| Crystal | Case | Theory | Remark | Bond dissociation energy at 0 K [eV] |
|---|---|---|---|---|
| loss of CH3 from AcOH to give HOCO in the gas phase | parent molecule: acetic acid | PBE0-D3(BJ)//ωB97X-D3(BJ) | not checked against measurements | 3.99 |
| SiH3 + Br channel of gas-phase SiH3Br dissociation | - | CCSD(T)//ωB97X-D3(BJ) | not checked against measurements | 3.87 |
| gas-phase dissociation MoCl(NCMe)2 → MoCl(NCMe) + MeCN | NCMe: acetonitrile | ωB97M-V//ωB97X-D3(BJ) | not checked against measurements; a ground state's spin is unsure | 0.34 |
| loss of CO from MoBr(CO)4 to give MoBr(CO)3 in the gas phase | - | B2GP-PLYP-D3(BJ)//ωB97X-D3(BJ) | not checked against measurements | 1.12 |
| loss of N2 from Ru(CO)2(N2) to give Ru(CO)2 in the gas phase | - | CCSD(T)//ωB97X-D3(BJ) | not checked against measurements | 0.82 |
| gas-phase dissociation GaMe2(SH) → GaMe2 + SH | - | PBE0-D3(BJ)//ωB97X-D3(BJ) | not checked against measurements | 3.77 |
| gas-phase dissociation Mo(allyl)3 → Mo(allyl)2 + allyl | - | PBE0-D3(BJ)//ωB97X-D3(BJ) | not checked against measurements; a ground state's spin is unsure | 2.52 |
| HOCH2CH2O + H channel of gas-phase HOCH2CH2OH dissociation | parent molecule: ethylene glycol | ωB97M-V//ωB97X-D3(BJ) | not checked against measurements | 4.38 |